r2SCAN gives a Zn atom (bonded to 4 O; 3.58 Å from the defect) at interstitial H (charge -1; as H on metal; nearest metals Zn at 1.8 Å, In at 2.0 Å, Zn at 2.1 Å, Ga at 3.1 Å and Ga at 3.4 Å) in amorphous InGaZnO4 (cooled at 3 K/ps) (remark: such values missed their lab check; a learned potential made the glass; usually not the lowest form at this charge; includes a lasting rearrangement of the glass) a ⁶⁷Zn quadrupole coupling C_Q (eQV_zz/h) of -22.2 MHz and an electric-field-gradient (EFG) asymmetry η of 0.17.